Calculated properties

Crystal  Space group  System  Theory  Result
F6NaP  P42/mcm, #132  -  HSE06 hybrid DFT  computed band gap 9.61 eV
AuMn4Ru  P4/mmm, #123  -  r2SCAN meta-GGA  atomic volume 14.7 Å^3/atom
HgO6Pb2W  R3, #146  -  r2SCAN meta-GGA  atomic volume 15.0 Å^3/atom
CoGeF8  Imm2  element: Li  r2SCAN meta-GGA  average lithium insertion voltage 6.45 V; Li insertion capacity 92 mAh/g